Calculated properties

compound & case & functional & remark & workfunction [eV] \\
\hline
Nb1 S4 Se4 Ta1 Zr2 & two-dimensional crystal & rSCAN & doubtful & 5.3 \\
Mo1 Re1 S4 & two-dimensional crystal, same cell size and shape as MoReSe$_4$ & DFT-PBE & - & 4.4 \\
Cr1 Nb1 S4 & two-dimensional crystal & DFT (LDA) & doubtful & 6.1 \\
IrRuCl6 & sheet, +2% uniaxial strain along a shortest lattice vector, other dimensions held & PW91 & - & 5.7 \\
Nb1 S4 W1 & two-dimensional crystal & DFT-PBE & - & 5.9 \\
HfTiSe6 & sheet, on the lattice of HfTiS6 & DFT-PBEsol & doubtful & 5.1 \\
Ti2S3Se & sheet & DFT (LDA) & doubtful & 5.8 \\
Hf1 Se2 Te2 Ti1 & two-dimensional crystal & DFT (LDA) & - & 5.1 \\